Within rev-vdW-DF2, Rh(CO)$_2$ on the (111) surface of rhodium is found to have a shortest bond between an Rh atom of the adsorbate and an Rh atom of the surface of 2.52 Å, a d$_{min}$(C–Rh), adsorbate C to surface Rh of 2.01 Å, a Rh–C bond length in the adsorbate of 1.92 Å, a r$_{max}$(C–O), adsorbate-internal bonds of 1.24 Å and a Rh–O bond length in the adsorbate of 2.17 Å.